DFT results

With HISS, we obtain for Hf₂PbBaO₆ [Cm] (remark: doubtful) a hole mass (harmonic mean over directions) of 3.607 m_e.

Calculations on Sn3SSe5 [P3m1] with rVV10 (remark: doubtful: the gap is so narrow that the bands may be inverted) yield a hole mass (harmonic mean over directions) of 0.561 m_e.

Calculations on BaCaTiSe4 [P4/nbm] with r2SCAN (remark: doubtful) yield a hole mass (harmonic mean over directions) of 3.585 m_e.

With r2SCAN, we obtain for Ag₂GeTeO₆ [R3] a hole mass (harmonic mean over directions) of 1.666 m_e.

Calculations on BaMgLa2O5 [Immm] with r2SCAN (remark: doubtful) yield a hole mass (harmonic mean over directions) of 2.050 m_e.

With PBEsol, we obtain for CuCsCl₂ [P4/nmm] (remark: doubtful) a hole mass (harmonic mean over directions) of 2.092 m_e.

With r2SCAN, we obtain for MgCsRbBr₂Cl₂ [I4mm] a hole mass (harmonic mean over directions) of 1.938 m_e, a highest zone-centre vibration of the computed cell of 224.3 cm⁻¹ and an energy of mixing from RbCsMgCl4 and RbCsMgBr4 in the I4mm structure of -19.98 meV/atom.

Calculations on SnGe₇As₈Se₈ [P2] with rVV10 (remark: doubtful) yield a hole mass (harmonic mean over directions) of 0.830 m_e.

Calculations on CaMn2O8 [P-3m1] with r2SCAN+D3(BJ) (remark: doubtful) yield a hole mass (harmonic mean over directions) of 2.864 m_e.

With r2SCAN+SOC, we obtain for Ba6BiSb2Br3 [C2/m] a hole mass (harmonic mean over directions) of 0.608 m_e.

Calculations on YSeF [P4/nmm] with r2SCAN (remark: doubtful) yield a hole mass (harmonic mean over directions) of 0.529 m_e.

Calculations on VGaO₄ [Cmcm] with SCAN+rVV10 yield a hole mass (harmonic mean over directions) of 1.745 m_e.